non-crystalline InGaZnO4, In atom (neighbours O at 2.11, 2.11, 2.13, 2.14 and 2.14 Å; nearest metal Ga at 2.98 Å; 2.37 Å from the defect) at an O vacancy (charge +1; the missing O was bonded to 3 In and 1 Zn; nearest metals In at 2.1 Å, In at 2.3 Å, In at 2.4 Å, Zn at 2.4 Å and Zn at 3.0 Å); LAK on r2SCAN geometries (remark: not checked against measurements; a learned potential made the glass; it may ionize in a larger cell; the isotropic part lacks core polarization; this form is never the stable one in HSE06); isotropic hyperfine parameter a for In-115 229 MHz; smallest-magnitude principal value of the ¹¹⁵In hyperfine tensor 217 MHz; intermediate-magnitude principal value of the ¹¹⁵In hyperfine tensor 218 MHz; ¹¹⁵In HFCC (largest-magnitude principal component) 252 MHz